compound; system; method; remark; core-level Si 2p binding-energy shift (relative to the mean line inside the Si without the defect) [eV]
SiO2 film on the Si(110) substrate; "Si atom (bonded to 4 O at 1.59 to 1.81 Å; 3.1 Å from the defect's centre; 5.0 Å into the amorphous SiO2 from the interface) at a Si dangling bond (backed by three O) (charge +1; 4.0 Å into the amorphous SiO2 from the interface) in a stack"; r2SCAN ΔSCF on HSE06 geometries; "atoms' shifts narrowly missed their lab check; one small model of the interface; atoms move off their sites; a final state kept from drawing electrons into an empty level; the frozen core made Si's shifts 12% too large in test molecules; includes this model's interface dipole"; 5.55